According to rev-vdW-DF2, AuAlS2 (Ibam, no. 72) has an effective mass of electrons of 0.37 mₑ.
According to HISS, Hf4Ni4AlGaSb2 (I-4) has an effective mass of electrons of 0.39 mₑ.
According to LDA, ordered K0.75Rb0.25Br (Cmmm, no. 65) has an effective mass of electrons of 0.36 mₑ.
According to r2SCAN, RbK2TaSe4 (I-42m) has an effective mass of electrons of 1.05 mₑ.
According to mBEEF, RbBe3ZnPAs2 (Pmm2, no. 25) has an effective mass of electrons of 0.29 mₑ.
According to PBEsol+U, strontium fluorotitanate (R-3m, no. 166) has an effective mass of electrons of 4.54 mₑ.
At the WC level, SrAg2S2 (P-3m1, no. 164) shows an effective mass of electrons of 0.14 mₑ.
According to PBEsol, K2NiBr5 (I4mm, no. 107) (remark: doubtful: the gap is so narrow that the bands may be inverted) has an effective mass of electrons of 1.05 mₑ.